Crystal & Symmetry & Functional & Result \\
\hline
MoCrB$_3$ & #63 & r²SCAN+SOC & Cr orbital magnetic moment (spin quantization axis along a) 0.003 Bohr magnetons; orbital contribution to the Cr magnetic moment with spins oriented along [0 0.10 1] 0.002 Bohr magnetons \\
Cu$_2$MnSiTe$_4$ & #121 & r²SCAN+SOC & Mn orbital magnetic moment (spin quantization axis along c) 0.032 Bohr magnetons; Mn orbital magnetic moment (spin quantization axis along a) 0.020 Bohr magnetons \\
MgRuNbO$_6$ & #102 & r²SCAN+SOC & Ru orbital magnetic moment (spin quantization axis along c) -0.012 Bohr magnetons; Ru orbital magnetic moment (spin quantization axis along a) -0.018 Bohr magnetons \\
Co2PdPt6 & C2/m & r²SCAN+SOC & orbital contribution to the Co magnetic moment with spins oriented along [0.08 0 1] 0.065 Bohr magnetons; orbital contribution to the Pd magnetic moment with spins oriented along [0.08 0 1] -0.011 Bohr magnetons; m$_{orb}$(Co) for M ∥ b 0.066 Bohr magnetons; m$_{orb}$(Pd) for M ∥ b -0.005 Bohr magnetons \\
ZrRhPt$_6$ & #123 & r²SCAN+SOC & Rh orbital magnetic moment (spin quantization axis along c) 0.054 Bohr magnetons; Zr orbital magnetic moment (spin quantization axis along a) -0.006 Bohr magnetons; Rh orbital magnetic moment (spin quantization axis along a) 0.104 Bohr magnetons \\
Cd6FeO8 & I4/mmm & r²SCAN+SOC & Fe orbital magnetic moment (spin quantization axis along c) 0.001 Bohr magnetons; Fe orbital magnetic moment (spin quantization axis along a) 0.018 Bohr magnetons \\
Cd$_3$MnTe$_4$ & #25 & r²SCAN+SOC & m$_{orb}$(Mn) for M ∥ b 0.026 Bohr magnetons; Mn orbital magnetic moment (spin quantization axis along c) 0.025 Bohr magnetons \\
MoNi$_4$Pt$_3$ & #139 & r²SCAN+SOC & Ni orbital magnetic moment (spin quantization axis along c) 0.022 Bohr magnetons; Ni orbital magnetic moment (spin quantization axis along a) 0.009 Bohr magnetons \\
Co2Ni7Pt2 & C2/m & r²SCAN+SOC & orbital contribution to the Co magnetic moment with spins oriented along [1 0 −0.57] 0.084 Bohr magnetons; orbital contribution to the Pt magnetic moment with spins oriented along [1 0 −0.57] 0.100 Bohr magnetons; orbital contribution to the Co magnetic moment with spins oriented along [0.92 0 1] 0.078 Bohr magnetons; orbital contribution to the Pt magnetic moment with spins oriented along [0.92 0 1] 0.097 Bohr magnetons \\
K$_3$Tl$_3$MnO$_8$ & #166 & r²SCAN+SOC & orbital contribution to the Mn magnetic moment with spins oriented along [0.05 0.10 1] -0.020 Bohr magnetons; orbital contribution to the Mn magnetic moment with spins oriented along [0.50 1 −0.01] -0.017 Bohr magnetons \\
TlCuVCl$_5$ & #15 & r²SCAN+SOC & orbital contribution to the Cu magnetic moment with spins oriented along [1 0 0.47] 0.022 Bohr magnetons; orbital contribution to the V magnetic moment with spins oriented along [1 0 0.47] -0.036 Bohr magnetons \\
Zr$_2$CoRu & #123 & r²SCAN+SOC & Zr orbital magnetic moment (spin quantization axis along c) -0.005 Bohr magnetons; Zr orbital magnetic moment (spin quantization axis along a) -0.006 Bohr magnetons \\